According to r2SCAN, trigonal Sc₂HfN₃ [P-3m1, #164] has a bulk modulus of 232 GPa. At the r2SCAN+U level, maricite sodium nickel orthophosphate shows a shear modulus of 50 GPa and a Young's modulus of 130 GPa. At the PBEsol level, the tetragonal HfTiPt₄Zn₂(112) surface [P4/mmm, #123] shows a work function of 4.5 eV. At the derived from AMSET without the carriers' screening of phonons (r2SCAN's bands fitted to HSE06's, with spin-orbit coupling), and from the phonons' Boltzmann equation (r2SCAN+rVV10) level, cubic actinium phosphide [Fm-3m, #225] (temperature: 300) shows a peak figure of merit with electrons at 600 K for the lattice scaled from 300 K of 0.16. At the r2SCAN level, monoclinic CrTiO₂N [Cc, #9] shows an energy of formation of -2.3 eV per atom. According to r2SCAN, orthorhombic Ba₇Sr₂Al₆O₁₈ [Pnnm, #58] (temperature: 600) has a share of the heat-carrying phonons' scattering that is by four-phonon collisions at 600 K by the Boltzmann equation in r2SCAN of 18.0 % and a free path beyond which half of the heat is carried at 600 K by the Boltzmann equation in r2SCAN of 11.7 nm. At the r2SCAN level, monoclinic Na₂PrIO₆ [P2₁/c, #14] shows a volume of 13 Å³ per atom. At the HSE06 level, tetragonal YBi₂O₃Cl₃ [P4/nmm, #129] shows a calculated band gap of 3.7 eV.